{"compound": "hexagonal gallium nitride", "system": "Fe_Ga-Be_i complex, charge +2, spin 5/2, about Cs symmetry, nucleus: Ga with 4 N at 1.93 to 1.95 Å, 3.21 Å from the atom with the most spin, mean of 2 alike", "method": "HSE", "remark": "the isotropic part lacks core polarization", "Fermi contact term for ⁶⁹Ga [MHz]": 6.70, "anisotropic part (A∥ − a_iso)/2 of the ⁶⁹Ga hyperfine interaction [MHz]": 1.12}